When the (10-10) surface of SiC in P63/mmc is calculated with r²SCAN, the surface energy is 2.49 J/m². In experiments on SiC (hexagonal, P63mc), the mean surface energy is 3 J/m². When Lu2WO6 in P2/c is calculated with r²SCANh, the calculated least direct gap is 4.49 eV, the calculated band gap with spin-orbit coupling is 4.39 eV, the density is 9.79 g/cm³ and the energy above competing phases is -49 meV/atom.